compound & symmetry & system & measured & method & heat of formation [eV atom⁻¹] \\
\hline
Ru2BaGe2 & Fddd, orthorhombic & - & - & DFT-r2SCAN & -0.54 \\
B7O4 & P-3m1 & - & - & r2SCAN+rVV10 & -1.40 \\
ThTe2 & P-3m1, trigonal & ISPIN = 1 & - & r2SCAN+rVV10 & -1.34 \\
Cu2O5Se & P-1, triclinic & - & - & DFT-r2SCAN & -0.69 \\
Cs3Fe2Te4F & Imm2 & - & - & r2SCAN+rVV10 & -1.02 \\
Cd2HgAsAt3 & Pmm2, orthorhombic & - & - & r2SCAN+rVV10 & -0.31 \\
Ni3PrGe2 & P6/mmm, hexagonal & - & - & DFT-PBE & -0.48 \\
L12 TiNi3 & Pm-3m & - & TiNi3 (P63/mmc): formation enthalpy -140.3 kJ/mol, or -0.3635 eV/atom & DFT-r2SCAN & -0.45 \\
AgAsS2 & Cc, monoclinic & - & - & DFT-r2SCAN & -0.15 \\
WZnPb2O6 & Imm2, orthorhombic & - & - & r2SCANh & -1.78 \\
Bi2NBr2F & P-4m2, tetragonal & - & - & r2SCAN+rVV10 & -0.81 \\
CdP2 & Pna2_1, orthorhombic & - & - & DFT-PBE & -0.16 \\
LiNbI2Br4 & C2 & - & - & HSEsol & -0.99 \\
Hg3Te2Se & P3_112, trigonal & - & - & r2SCAN+rVV10 & -0.17 \\
Al2MgSe4 & I-4, tetragonal & - & - & r2SCAN+rVV10 & -1.15 \\
LaNaFr2Cl6 & R3, rhombohedral & - & - & r2SCAN0 & -2.45 \\
IrTeBr & P3m1, trigonal & - & - & DFT-r2SCAN & -0.34 \\
BaCs5As2I & Cccm, orthorhombic & - & - & DFT-PBE & -0.71 \\
YRhAl & Pnma & - & - & DFT-PBE & -0.91 \\
Pt3Y2Si5 & Ibam, orthorhombic & - & - & DFT-r2SCAN & -1.02 \\
Ag2S4O13 & C2, monoclinic & - & - & r2SCAN+rVV10 & -1.11 \\
In7MgCaSr & Pmm2, orthorhombic & - & - & DFT-r2SCAN & -0.37 \\
Ti2Ru3RhSi2 & Pn-3m & - & - & DFT-r2SCAN & -0.92 \\
FeCoF6 & P-1, triclinic & - & - & r2SCAN+U & -2.37 \\
BePdLi & P4/nmm, tetragonal & - & - & DFT-r2SCAN & -0.28 \\
NaAlS2O8 & C2/m, monoclinic & - & - & DFT-HSE06 & -1.93 \\
AgWF8 & P63mc & - & - & r2SCAN+U+rVV10 & -2.29 \\
LiNa7Ge2O8 & P-1, triclinic & - & - & DFT-r2SCAN & -1.90 \\
Rh4LaTe & P-6m2, hexagonal & - & - & DFT-r2SCAN & -0.47 \\
Na4K2Te3 & I4/mmm, tetragonal & - & - & DFT-r2SCAN & -1.18 \\
Cs3CoSe3 & P-1 & - & - & r2SCAN+rVV10 & -1.03 \\
MnInAlSe4 & I-4 & - & - & r2SCAN+rVV10 & -0.87 \\